{"compound": "tetragonal Sb2Sc4SeSn", "space_group": "I-42m", "method": "DFT-HSE06", "computed energy gap [eV]": 1.12}
{"compound": "IrPb", "space_group": "Cmcm", "method": "MN15-L", "computed energy gap [eV]": 0.00}
{"compound": "ZnIn2Se4", "space_group": "R3m", "system": "+3% biaxial strain in the (0001) plane", "method": "revPBE0", "computed energy gap [eV]": 1.33, "expt.": "unstrained ZnIn2Se4 (defect chalcopyrite, I-4): band gap 1.82 eV (298 K)"}
{"compound": "tetragonal AlAsIn4P4", "space_group": "I-4m2", "method": "B1WC", "computed energy gap [eV]": 1.49}
{"compound": "monoclinic Cu2Se3Si", "space_group": "P21/c", "system": "+0.75% biaxial strain in the (001) plane", "method": "DFT-HSE06", "remark": "doubtful: the k-points may have missed a band edge, or a crossing of bands", "computed energy gap [eV]": 1.98}
{"compound": "trigonal MnNa2O8P2Sr", "space_group": "P-3m1", "method": "revTPSS", "computed energy gap [eV]": 2.56}
{"compound": "trigonal HfSe6TaZr", "space_group": "P3m1", "method": "rev-vdW-DF2", "computed energy gap [eV]": 0.00}
{"compound": "Mg3Be2Se4Te", "space_group": "R3m", "method": "DFT-HSE06", "computed energy gap [eV]": 2.04}
{"compound": "C8H10N2", "space_group": "P21/c", "method": "evGW@r²SCAN", "remark": "doubtful: the step to a band edge, which was taken from another method's bands, may not hold here", "computed energy gap [eV]": 10.18}
{"compound": "orthorhombic CdS2Sn", "space_group": "Amm2", "method": "rev-vdW-DF2", "computed energy gap [eV]": 0.00}
{"compound": "rhombohedral CSe2", "space_group": "R-3m", "method": "DD-r²SCANH", "computed energy gap [eV]": 4.43}
{"compound": "LuMn2Sn2", "space_group": "I4/mmm", "system": "-4.5% biaxial strain in the (100) plane", "method": "DFT-HSE06", "remark": "not the ground state", "computed energy gap [eV]": 0.00}
{"compound": "rhombohedral Ag2AuInLa4", "space_group": "R-3m", "method": "DFT-r2SCAN", "computed energy gap [eV]": 0.00}
{"compound": "tetragonal zircon BiO4V", "space_group": "I41/amd", "system": "-2.4% biaxial strain in the (001) plane", "method": "PBE0", "computed energy gap [eV]": 4.18}
{"compound": "rhombohedral MnPb3S2Te2", "space_group": "R-3m", "method": "PBEsol+DMFT", "computed energy gap [eV]": 0.59}
{"compound": "triclinic CaCu4Mg4Sc", "space_group": "P-1", "method": "DFT-HSE06", "computed energy gap [eV]": 0.00}
{"compound": "Sc5BiTe4", "space_group": "Immm", "method": "DFT-HSE06", "computed energy gap [eV]": 0.00}
{"compound": "cubic Mn3Rh4V", "space_group": "Im-3m", "method": "HISS", "computed energy gap [eV]": 0.00}
{"compound": "rhombohedral Cr7Nb6", "space_group": "R-3m", "method": "DFT-r2SCAN", "computed energy gap [eV]": 0.00}
{"compound": "monoclinic MnNaO2", "space_group": "P2/c", "system": "+1.5% uniaxial strain along [001], other dimensions held", "method": "DFT-HSE06", "computed energy gap [eV]": 3.48}
{"compound": "cubic Co4SnU", "space_group": "F-43m", "method": "optB86b-vdW+SOC", "computed energy gap [eV]": 0.00}
{"compound": "monoclinic Cd5S8Zn3", "space_group": "Pm", "method": "mBJ", "computed energy gap [eV]": 2.85}
{"compound": "Be6CdHgSe8", "space_group": "F-43m", "method": "DFT-PBEsol", "computed energy gap [eV]": 1.79}
{"compound": "rhombohedral MgO3Zr", "space_group": "R-3", "method": "rMS-RPBEl", "computed energy gap [eV]": 4.99}